{"compound": "yttrium gallium aluminum nitride (Y2Ga2AlN5)", "space_group": "R3m, no. 160", "method": "OFR2", "remark": "doubtful: it includes the strain energy of another functional's geometry", "formation enthalpy [eV atom⁻¹]": -1.0}
{"compound": "CsKTa2O6", "space_group": "Fm-3m", "method": "PBE0", "remark": "doubtful: it includes the strain energy of another functional's geometry", "alloy formation enthalpy from the Pm-3m parent compounds KTaO3 and CsTaO3 [meV atom⁻¹]": 14.06}